First-principles data

ZrIn₂F₆ (#12), (010)-oriented surface, 15.5 Å film by BEEF-vdW → valence band maximum below the vacuum level 6.9 eV
Cu3Au-type Cu₃Pt, Zr_Pt, 1 in 8 by HSE06 → substitution energy E_sub 0.8 eV